At the GAM level, Cs2ZnSnTe2Se2 (C2) shows an electron effective mass m* of 0.60 m_e.
According to TASK, LiBaBi (P4/nmm) (remark: doubtful) has an electron effective mass m* of 0.23 m_e.